Computed values

* tetragonal Pt8Ru [I4/mmm, no. 139], (110) slab, 11.7 Å slab: vdW-DF-cx work function φ 5.60 eV
* tetragonal PtCo2Rh [I-4m2, no. 119], (100) slab, 3.7 Å slab: HSE06 work function φ 4.47 eV
* CoB [Pnma], (110) surface, 3.9 Å film: PBEsol work function φ 5.32 eV
* hexagonal Al2Fe3Si [P63/mmc, no. 194], (10-10) slab, 8.3 Å slab: PBEsol work function φ 4.53 eV
* Fe13Si2 [C2/m], (001) surface, 14.0 Å film: WC work function φ 3.79 eV
* cubic Se [Pm-3m, no. 221], (111) slab, 9.7 Å slab: vdW-DF3-opt1 (remark: doubtful) work function φ 6.03 eV; vs measured: Se (grey, P3121): work function 5.9 eV
* α-VSr2O4, (001) slab, 18.9 Å slab: rev-vdW-DF2 (remark: doubtful) work function φ 2.09 eV
* Zr4N5, (100) film, about 11 Å thick, with C for the outermost N: HSE06 work function φ 2.88 eV